Formula, Symmetry, System, Functional, Remark, Result
amorphous phase of InGaZnO4 (270 K/ps quench), -, "O atom (bonded to 3 In and 1 Zn; 2.89 Å from the defect) at an O vacancy holding one H (charge +1; as H on metal; the missing O was bonded to 2 In and 2 Zn; nearest metals In at 1.9 Å, In at 2.4 Å, Zn at 2.8 Å, Zn at 2.8 Å and Zn at 3.0 Å)", DFT (r2SCAN), such values missed their lab check; a learned potential made the glass, C_Q (e²qQ/h) of ¹⁷O -2.23 MHz; EFG asymmetry parameter η 0.38
SiC, F-43m, "Ge on Si's site at the coherent twin boundary on (111), a rotation twin, charge 0", PBEsol on r2SCAN geometries, not checked against measurements, "E_seg at the site nearest the fault plane, negative for binding -0.018 eV"
MgO, Fm-3m, "300 K, relaxation-time approximation", PBEsol (partly with r2SCAN force constants) + Boltzmann transport (3- and 4-phonon and isotope scattering), -, phonon mean free path at 10% cumulative thermal conductivity 6.8 nm; phonon mean free path at 50% cumulative thermal conductivity 37 nm; phonon mean free path at 90% cumulative thermal conductivity 2300 nm
gas-phase ion-pair formation e⁻ + Mo(MeCp)(CO)(NO) → Mo(CO)(NO)⁺ + MeCp⁻ + e⁻, -, -, r2SCAN-D4//ωB97X-D3(BJ), not checked against measurements; the double hybrid and the other functionals disagree, thermochemical threshold at 0 K 10.09 eV
substrate-free 1L 2H-WS2 with one Cu adatom, -, -, r2SCAN+rVV10 + spin-orbit coupling, such values missed their lab check, (+1/0) level relative to the valence band maximum 0.99 eV; (+1/0) level's depth below the conduction band minimum 0.72 eV; (+1/0) charge transition level relative to the vacuum level -4.74 eV; (0/−1) level relative to the valence band maximum 2.08 eV; (0/−1) level's depth below the conduction band minimum -0.37 eV; (0/-1) charge transition level relative to the vacuum level -3.64 eV
"silanol-terminated SiO2 (α-cristobalite, (101) face) with 4.9 single ≡Si–OH sites per nm²", -, "O atom (in BClHO; bonded to H and B; accepting an H bond from O, donating an H bond to O) of the adsorbed product of the step O-BCl2* + H2O → O-BCl(OH)* + HCl (earlier: BCl3 binds at O-H and loses Cl as HCl), surface concentration Γ = 0.61 nm⁻²", PBEsol ΔSCF on r2SCAN+rVV10 geometries, not checked against measurements; the product may have lower forms, XPS chemical shift of O 1s vs. O bonded to 2 H in H2O(g) -1.15 eV
pristine (100) surface of TiN, -, "reaction EtOH → C2H5O* + H* (by C-H scission, with the H going to the surface's N; EtOH = ethanol), supercell area of 1.16 nm²", r2SCAN+rVV10, not checked against measurements, "reaction energy before product desorption, relative to the separated reactants 0.15 eV"
the reaction SiH3OC(CH3)(CHC(CH3)(O))* → SiH2OC(CH3)(CHC(CH3)(O))* + H* on Ir(111), -, -, harmonic transition-state theory on r2SCAN+rVV10//rev-vdW-DF2, "the same calculation in rev-vdW-DF2 missed its lab check on barriers; a lower, chelated state may have been missed; the barrier may be far too high, as the path may not begin at the reactant's lowest pose; it probably has a faster way to split; no saddle was found on the path; further bonds break past the saddle", log10(kf/s⁻¹) at 200 °C 4.8; log10(kf/s⁻¹) at 300 °C 6.6; log10(kf/s⁻¹) at 400 °C 7.8
gas-phase dissociative ionization e⁻ + GeCl3(OEt) → GeCl3⁺ + OEt + 2 e⁻, -, -, r2SCAN-D4//ωB97X-D3(BJ), not checked against measurements; a structure keeps a stray imaginary mode, thermochemical threshold at 0 K 11.95 eV
cubic Y2O3, -, "Si on the Y site, charge -1, C1 symmetry, local vibrational mode: the 3rd highest of 3", DFT (r2SCAN), -, squared amplitude of the normalised mass-weighted eigenvector on one O atom at a distance of 1.71 Å from the defect Si 0.40; mode kinetic energy fraction on O at 1.70 Å from the defect Si atom (higher value of 2 such neighbors) 0.23; kinetic energy distribution (KED) fraction for the Si atom in the defect 0.21; fractional contribution to the mode's kinetic energy from the smaller contributor of 2 oxygen atoms 1.70 Å from the defect's silicon 0.07; tilt of the defect Si atom's oscillation direction away from ⟨110⟩ 22 °
Ni3Si, "Pm-3m, #221", "B interstitial, in 1 bar B2H6 + 1 bar H2, provided no compound precipitates", DFT (r2SCAN), not checked against measurements, base-10 logarithm of the solid solubility of boron at 100 °C in atoms per matrix atom -7.6; base-10 logarithm of the solid solubility of boron at 400 °C in atoms per matrix atom -2.3
amorphous HfO2 with 6.7 OH per 100 Å² of surface, -, "reaction C4H12NOSi* + H* → C4H13NOSi at a full inhibitor layer of bis(dimethylamino)dimethylsilane (bound by SiMe2(NMe2)2 + H* → SiC4H12N* + C2H7N; 1.7 per nm²), supercell area of 1.19 nm²", HSE06-D3(BJ)//r2SCAN+rVV10, r2SCAN+rVV10 missed its lab check on layers' densities and losses; one patch of a glass that a learned potential made, "activation barrier 1.04 eV; reaction energy ΔE, products in the adsorbed state 0.99 eV; reaction energy with products at infinite separation 2.67 eV; gaseous product desorption energy 1.68 eV"
bond scission in Mo(NH2)(HF)F* to give Mo(NH2)F* and HF* on a β-Mo2N(001) slab terminated by Mo and N atoms, -, -, rev-vdW-DF2, this method missed its lab check, activation energy from the adsorbed reactant 0.10 eV
reaction MoCp2Cl2* → Mo(cyclo[CCHCHCHCH])CpCl2* + H* on Mo(110), -, -, harmonic transition-state theory on RPBE//rev-vdW-DF2, "it probably has a faster way to split; no saddle, as the path falls straight to the products; further bonds break past the saddle", "log10(kf/s⁻¹) at 200 °C 10.9; log10(kf/s⁻¹) at 300 °C 11.3; log10(kf/s⁻¹) at 400 °C 11.5; common logarithm of the rate constant of the back reaction in s⁻¹ per site, at 300 °C and unit coverages -16.3; log10 of the fraction of gas-phase collisions with the surface that lead to reaction at 300 °C 0.0"
gas-phase reaction TeCl(OSiMe3) → TeCl + OSiMe3, -, -, a collision-limit estimate on ωB97M-V//PBE0-D3(BJ), not checked against measurements; spin-orbit coupling is treated only roughly, "log10(k∞,max/s⁻¹) at 200 °C -11.8; log10(k∞,max/s⁻¹) at 300 °C -6.5; log10(k∞,max/s⁻¹) at 400 °C -2.8"
a-GaZnO (Ga:Zn = 2:1), -, "O atom (bonded to 2 Ga and 1 Zn; 2.53 Å from the defect) at interstitial H (charge +1; as a hydroxyl; nearest metals Ga at 2.4 Å, Zn at 2.5 Å, Zn at 2.5 Å, Ga at 2.7 Å and Ga at 2.8 Å)", DFT (r2SCAN), such values missed their lab check; a learned potential made the glass, C_Q (e²qQ/h) of ¹⁷O 5.82 MHz; EFG asymmetry parameter η 0.46
the reaction CH3C(CH3)OH* → CH3C(CH3)O* + H* on W(110), -, -, rev-vdW-DF2, this method missed its lab check, activation energy from the adsorbed reactant 0.58 eV
pristine p(2×2)-reconstructed Ge(100) with buckled dimers, -, "surface Ge atom (bonded to 3 Ge, and to N of the adsorbate; 0.4 Å below the adsorbate-free surface's top heavy atom) beside the adsorbed product of the step SiMe3(NMe2) → SiMe3* + NMe2*, surface concentration Γ = 0.78 nm⁻²", r2SCAN+rVV10, the product may have lower forms, Ge-Ge bond length (min) 2.46 Å; longest Ge–Ge bond 2.51 Å; length of the Ge-N bond to the adsorbed species 1.87 Å
gaseous COF2, -, name: carbonyl fluoride, CCSD(T)//ωB97X-D3(BJ), -, vertical IE 13.66 eV; IE_ad 12.95 eV
Ti3AlC(001)/a-HfO2/Ti3AlC(001) stack with an interstitial N, -, "in the outermost electrode plane at interface 1, 7.2×10¹³ cm⁻²", hybrid DFT (HSE06), one site in one model; run without spin; only its sign was checked against measurements, electron Schottky barrier shift (positive if the effective work function rises) 0.03 eV
the gas-phase reaction Sb(nPr)3 → Sb(nPr)2 + nPr, -, -, a collision-limit estimate on ωB97M(2)//PBE0-D3(BJ), not checked against measurements, "log10(k∞,max/s⁻¹) at 200 °C -6.4; log10(k∞,max/s⁻¹) at 300 °C -1.7; log10(k∞,max/s⁻¹) at 400 °C 1.7"
H-saturated Si(111) (one H bonded to each top Si atom) after 5.2 HF per nm² have been adsorbed, -, "removal of one surface atom as SiF3(g), cell area 1.15 nm²", rev-vdW-DF2//r2SCAN+rVV10, "not checked against measurements; a rebuilt layer, which a real surface needn't reach; an upper bound", "ΔE_removal at the most favorable site found, with any ligands drawn from the surface 3.41 eV"
amorphous Al2O3 with 7.2 OH per 100 Å² of surface, -, "reaction O-H* + RuCpEt(CO)2 → O-Ru(C5H5)(CO)2* + C2H6 (RuCpEt(CO)2 = dicarbonyl(cyclopentadienyl)(ethyl)ruthenium), in-plane cell area 1.11 nm², pressure of the gas 10 Pa", transition-state theory on ωB97M-V//r2SCAN+rVV10, r2SCAN+rVV10 missed its lab check on sticking probabilities; includes a surface proton's move; one patch of a glass that a learned potential made; the saddle may be that of another motion; the slab has a lower form; with estimated vibrations, log10(k/s⁻¹) from the adsorbed state at 250 °C -3.0
gaseous NiCl2(NCMe)⁺, -, "doublet, cation of: (acetonitrile)dichloronickel", ωB97X-D3(BJ), -, Hirshfeld spin population on the acetonitrile ligand 0.03
tetragonal (P4mm) PbTiO3(001) sandwiched between short-circuited Pt(001) electrodes, -, "16 cation planes thick, ending in TiO2 below and PbO above, fcc Pt strained to fit the film, abrupt single-domain model", RPBE on r2SCAN+rVV10 geometries, "not checked against measurements; a band edge is near the Fermi level in r2SCAN+rVV10, so carriers may spill into the film; such voltages were far off in lab checks, mostly with the wrong sign", "top-minus-bottom electron barrier asymmetry at D = 0, expressed as a voltage 0.57 V"
"freestanding (111)-oriented ZrO2 thin film 5 cation layers thick, cut from the ferroelectric orthorhombic Pca2_1 phase", -, "polar along c, each face carrying 4 HF per 46 Å² surface cell", r2SCAN+rVV10, not checked against measurements, relative change in interlayer spacing from the bulk value for cation layers 1 and 2 (layer 1 at the positive face of the polarisation) 3.2 %; relative change in interlayer spacing from the bulk value for cation layers 2 and 3 (layer 1 at the positive face of the polarisation) 0.2 %; relative change in interlayer spacing from the bulk value for cation layers 3 and 4 (layer 1 at the positive face of the polarisation) 0.7 %; relative change in interlayer spacing from the bulk value for cation layers 4 and 5 (layer 1 at the positive face of the polarisation) 0.2 %
In2O3 in the amorphous phase, -, "In atom (bonded to 6 O at 2.05 to 2.31 Å), undefected host, quenched structure no. 4", r2SCAN with semicore states, "such values missed their lab check, which had only other elements; a learned potential made the glass", ¹¹⁵In nuclear quadrupole coupling constant (C_Q) -168 MHz
interstitial O in non-crystalline In-Ga oxide of metal ratio In:Ga = 3:1, -, "at a site where it rests at charge 0 as a peroxide ion, with O bonded to In at 2.16 Å, In at 2.25 Å, In at 2.45 Å, and O bonded to Ga at 2.01 Å, In at 2.10 Å", DD-PBE0, "a learned potential made the glass; not checked against measurements, and a related check on crystals missed; a single hole may be bound too weakly; one site in one model; a lower form of another sort isn't counted", (0/−1) level's depth below the conduction band minimum 0.08 eV; (−1/−2) level's depth below the conduction band minimum 1.58 eV; (0/−1) level relative to the valence band maximum 2.89 eV; (−1/−2) level relative to the valence band maximum 1.39 eV
the gas-phase reaction SeHPh → SeH + Ph, -, -, PBE0-D3(BJ), not checked against measurements, bond dissociation energy at 298 K (as an enthalpy) 310.2 kJ/mol; ΔS_rxn at 298 K and 1 bar 146 J/(mol K)
amorphous Al2O3 on amorphous SiO2, -, int. 1, DFT (r2SCAN), one small model of the interface; the same calculation in HSE06 missed its lab check, valence band maximum of amorphous Al2O3 relative to that of amorphous SiO2 0.52 eV; E_CBM(a-SiO2) − E_CBM(a-Al2O3) 1.47 eV
gaseous CaF2, -, name: calcium difluoride, ωB97M-V//ωB97X-D3(BJ), -, contribution of calcium 4s atomic orbitals to the molecular orbital holding the excess electron in the relaxed anion 62 %; portion of the geometry-optimised anion's extra-electron orbital falling outside the shells occupied in the free atoms 36 %; rms radius of the added electron's orbital at the anion equilibrium geometry 3.2 Å
(0001) face of beta-Si3N4 carrying 6.0 NH2 and 6.0 NH groups per square nanometer, -, "etch step (*N)HfF3 + HF(g) → *NH + HfF4(g) (HF breaking the last Hf-N back bond; once the site has reacted with 2 HF; Hf in place of the reacting Si atom; the site also has a dative bond to *NH2), in-plane cell area of 1.50 nm²", r2SCAN+rVV10, not checked against measurements, energy of reaction for infinitely separated reactants and products 0.54 eV